Compound & Symmetry & Case & Method & Remark & Result \\
\hline
LaCu4P3 & P4/nmm & - & DFT (r2SCAN) & - & net magnetic moment 0.00 μB per atom \\
ScFeMnO₄ & Imma & - & DFT (r2SCAN) & - & net magnetic moment 0.00 μB per atom \\
K2Na8O5 & C2/m & metal: Na & DFT (r2SCAN) & - & reduction limit against Na 0.28 V; capacity for Na of the first step of reduction 157 mAh/g; oxidation limit against Na 1.42 V; capacity for Na of the first step of oxidation 157 mAh/g \\
HgTl₂F₆ & P4mm & - & the learned potential PET-MAD, at its own relaxed structure and not DFT's & - & volume by a learned potential 19.53 Å³ per atom; formation energy by a learned potential -1.814 eV per atom; energy above rivals by a learned potential 15 meV per atom \\
PrBO3 & Pnma & - & DFT (r2SCAN) & 4f moments left out & net magnetic moment 0.00 μB per atom \\
Ni₂SiP₃ & Pm & - & DFT (LDA) & - & net magnetic moment 0.00 μB per atom \\
InY₃ & Pm3̄m & - & DFT (PBE) & - & density 5.50 g/cm³; cohesive energy 4.00 eV/atom; states at Fermi level 1.35 per eV per atom \\
Co₁₆V₆Si₇ & Fm3̄m & - & DFT (r2SCAN) & - & net magnetic moment 0.00 μB per atom \\